According to HSE, SnK$_2$Br$_6$ [I4/m, #87] (on the lattice of K2GeBr6) has a computed bandgap of 2.8 eV.
According to MACE-MPA-0 (machine-learned potential), CuYO$_3$ [Pbcm, #57] has a compression modulus of 135 GPa.
According to HSE, wurtsalt ZnZrN2 [P3m1] has a computed lowest direct bandgap of 3.958 eV, a directionally averaged hole effective mass (harmonic mean) of 0.457 m_e, a VRH shear modulus G of 91.87 GPa, an E$_{Hill}$ of 238.2 GPa, a C11 of 372.5 GPa and a C12 of 138.8 GPa.
According to r²SCAN, Zn$_4$CuCaBaGe$_3$ [P$\bar{4}$m2, #115] (+3% biaxial strain in the (001) plane) has a volume of 20 Å^3/atom.
At the BLYP level, Al$_2$Co$_3$ [R$\bar{3}$m, #166] shows a computed bandgap of 0.0 eV.
According to AM05, HfAlLaO$_5$ [C2/c, #15] has an electron effective mass m* of 0.63 m_e.
At the GGA-PBEsol level, NbHfCSi [R3m, #160] shows an electronic DOS in a window of about ±0.2 eV centered on the Fermi energy of 0.650 states/eV per atom and an average band velocity magnitude at E$_F$ of 3.678 10⁵ m/s.
At the GGA-PBEsol level, Mo2NiCo [P4/mmm] (remark: doubtful) shows an electronic DOS in a window of about ±0.2 eV centered on the Fermi energy of 0.885 states/eV per atom, an average band velocity magnitude at E$_F$ of 3.320 10⁵ m/s, a VRH shear modulus G of 120.5 GPa, an E$_{Hill}$ of 315.1 GPa, a C11 of 361.4 GPa and a C12 of 264.3 GPa.